YRu4Sn6 (space group I-42m, #121), r2SCAN structure
functional: hybrid DFT (HSE06)
ρλ along the a axis at constant λ: 42.2 ×10⁻¹⁶ Ω m²
ρ₀λ product along c (constant mean free path approximation): 37.9 ×10⁻¹⁶ Ω m²
resistivity-mean free path product ρλ in the constant-λ approximation (from the orientationally averaged conductivity): 40.7 ×10⁻¹⁶ Ω m²